CrSe2 (space group P63/mmc) (+1% equibiaxial strain in (0001)) was studied in DFT-LDA, where its atomic volume equals 18.2 Å^3/atom.
CsAgO (space group I4/mmm) was studied in HSE06@PBE, where its calculated direct band gap equals 2.951 eV.
Ta3Ni4B7 (space group Cmcm) was studied in GGA-PBE, where its largest atomic spin magnetic moment equals 0.000 μ_B.
BaCaZr2O6 (space group P4/mmm) (at the lattice parameters of BaSrZr2O6) was studied in GGA-PBEsol, where its C33 equals 319.5 GPa, its C44 equals 48.29 GPa, its VRH Poisson's ratio equals 0.289, its vL (polycrystal) equals 6.994 km/s, its vt (polycrystal) equals 3.813 km/s and its θD from the mean sound velocity equals 520.7 K.
Within GGA-PBEsol, B1 LiCl (+1% equibiaxial strain in (001)) is found to have a static εr of 12.5. When unstrained LiCl (NaCl type, Fm-3m) is measured, the static permittivity is 12 (infrared reflectivity oscillator fit).
ordered W0.75Mo0.25Si2 (space group C2/m) (at 5 GPa) was studied in GGA-PBEsol, where its longest W–X distance (X = first-shell neighbor) equals 2.604 angstrom and its (V − V0)/V0 equals -2.072 %.
Mg6O5S (space group P2/m) (-2.25% uniaxial strain parallel to [010]) was studied in GGA-PBEsol, where its atomic volume equals 10.6 Å^3/atom.
Within MACE-MPA-0 (machine-learned potential), Mn4O3S3 (space group R32) (+3% equibiaxial strain in (0001)) is found to have an E_strain of 10.56 meV atom⁻¹ and a mean in-plane stress (negative in compression) of 3.510 GPa.